First-principles data

Within HSE06 on r²SCAN geometries, an In atom (bonded to 5 O; 3.97 Å from the defect) at an O vacancy holding one H (charge -1; as H on metal; the missing O was bonded to 1 In and 2 Zn; nearest metals Zn at 1.2 Å, In at 1.9 Å, Zn at 2.1 Å, Ga at 3.1 Å and Zn at 3.7 Å) in a-InGaZnO₄ at a low density of 5.53 g/cm³ (remark: such values missed their lab check, which had only other elements; a learned potential made the glass; metals trap two of the electrons, and in HSE06 such forms are almost never as stable as charge +1; includes a lasting rearrangement of the glass) is found to have a quadrupole coupling constant C_Q of ¹¹⁵In of -153 MHz.